At the r2SCAN+rVV10 level, polar orthorhombic (Pca21) ZrO2 with Sr on 3.12% of the cation sites and compensating vacancies on 1.56% of the O sites ((001) film at +2% biaxial strain, one quasi-random Zr31SrO63 cell) shows an average Bader charge of Sr of 1.60 e, an average Bader charge of Zr of 2.69 e and an average Bader charge of O of -1.35 e.